Calculated properties

## AlN(10-10), with one NH2 on each top Al and one H on each top N, reaction N-H* + GaMe3 → N-GaMe2* + CH4 (first ligand exchange), 0.93 nm² cell
HSE06-D3(BJ)//r2SCAN+rVV10 results
calculated pre-reaction bandgap of the thin slab with surface states included: 4.92 eV
top of the slab's occupied states referenced to vacuum before the step: -5.92 eV
vacuum-referenced LUMO level of the slab prior to the reaction: -1.00 eV
calculated transition-state bandgap of the thin slab with surface states included: 3.98 eV
calculated thin-slab band gap including surface states after the reaction and removal of any gaseous product: 4.90 eV
energy of the slab's highest occupied state with respect to vacuum after reaction and desorption of any gaseous byproduct: -6.02 eV